Calculated properties

When Pa2CdAs4 (I-42d) is calculated with HSE06, the calculated E_gap is 0.7 eV. We ran HSE06 on Mn4SnTe5 (I4/mmm) and found that its calculated E_gap is 0.0 eV. We ran HSEsol on Li3PSe4 (I-42m) and found that its calculated E_gap is 3.0 eV. When ordered Ge1.5Si0.5I3 (P3m1) is calculated with HSE06, the calculated E_gap is 0.6 eV. When delafossite AgTaN2 is calculated with HSEsol, the calculated E_gap is 1.7 eV. We ran HSE06 on K2ZrWN4 (I-4) and found that its calculated E_gap is 3.5 eV. When TlRaO2Br (P4mm) is calculated with HSE06, the calculated E_gap is 0.0 eV. Experimentally, LiCuS (phase not stated) has an optical gap of 2.5 eV (assuming forbidden direct transition, sputtered film, optical transmission and reflection). When LiCuS (F-43m) is calculated with HSE06, the calculated E_gap is 2.3 eV. We ran HSE06 on Ba3ReO2N3 (C2/m) and found that its calculated E_gap is 3.1 eV. In experiments on CaF2 (Fm-3m), the band gap is 11.92 eV. We ran PBE on CaF2 (Fddd) and found that its calculated E_gap is 5.7 eV. When ordered ZnTe0.8S0.2 (I-4m2) is calculated with DD-r2SCANH with spin-orbit coupling, the calculated E_gap is 2.1 eV. We ran PBE on Ca2Co15Ni2 (R-3m) and found that its calculated E_gap is 0.0 eV. Experimentally, GeTe2 (phase not stated) has an optical gap of 0.7 eV (film, crystallised by annealing at 200 C, 100 nm thick, Tauc plot). We ran r2SCAN+D4 on GeTe2 (Pc) and found that its calculated E_gap is 0.0 eV. We ran DD-r2SCANH with spin-orbit coupling on RbKO (Pnma) and found that its calculated E_gap is 5.3 eV. In the lab, TaON (β) shows a band gap of 2.4 eV. We ran r2SCAN on TaON (Pnma) and found that its calculated E_gap is 2.5 eV. When Li2Rh3B2 (Pbam) is calculated with r2SCAN, the calculated E_gap is 0.0 eV. When Mg2H(BH4)3 (R32) (start: r²SCAN) is calculated with GW (G0W0@r2SCAN), the calculated E_gap is 9.5 eV. We ran PBE on BaCdS2 (Pnma) and found that its calculated E_gap is 1.8 eV. When LiBF4 (R-3) is calculated with HSE06, the calculated E_gap is 11.1 eV. When KNaFe2O4 (Pc) is calculated with PBE, the calculated E_gap is 1.6 eV. We ran PBE on Li2SnF6 (C2/m) and found that its calculated E_gap is 5.5 eV. When U2SiN4 (I4/mmm) is calculated with r2SCAN, the calculated E_gap is 0.0 eV. When CsAlO2 (Fd-3m) is calculated with HSE06, the calculated E_gap is 6.1 eV. When K2GeF6 (P-3m1) is calculated with HSE06, the calculated E_gap is 8.7 eV.